Calculated properties

With r2SCAN meta-GGA, we obtain for the Ta impurity in a Σ3 [1$\bar{1}$0](112) symmetric tilt boundary of FCC Rh (Rh-site substitution, solute areal density 2.83 nm⁻²) (remark: the solute's site lies off the boundary plane) a nearest-neighbour Ta–Rh spacing (minimum) of 2.66 angstrom, a Bader charge q$_{B}$ of the Ta impurity of 1.63 e and a normal expansion relative to the clean grain boundary of 0.05 angstrom.